Computed values

Within PET-OMAD-S (machine-learned potential), Al₂Cu in I4₁/amd is found to have a ΔE (vs. I4/mcm phase) of 69.13 meV atom⁻¹.
Within HISS, SrNbO3 in P4/mbm (remark: doubtful: it includes the strain energy of another functional's geometry) is found to have a ΔE (vs. I4/mcm phase) of -5.03 meV atom⁻¹.